DFT results

Q: What does HSE06 at r2SCAN's lattice give for P on C's site next to Sc on Si's site in 4H-SiC in P63mc (4H polytype, charge +1, Cs but nearly C3v symmetry)?
A: The average distance between the defect P atom and 3 neighboring Si atoms is 2.145 Å.

Task: estimate the RPBE at r2SCAN's lattice result for P on N's site in beta-Si3N4 in P63/m (charge 0, C1 but nearly Cs symmetry).
Answer: average distance between the defect P atom and 3 neighboring Si atoms 2.111 Å